## LaAlO3 in its perovskite form, (110) layer biaxially strained by +2%, C2/c space group
r2SCAN+rVV10 results
remark: not checked against measurements
mean lanthanum–ligand distance: 2.660 Å
shortest La bond length: 2.515 Å
effective coordination number (ECoN) of La: 11.0
maximum displacement of lanthanum atoms from their ideal sites: 0.00 Å
mean aluminum–ligand distance: 1.918 Å
shortest Al bond length: 1.904 Å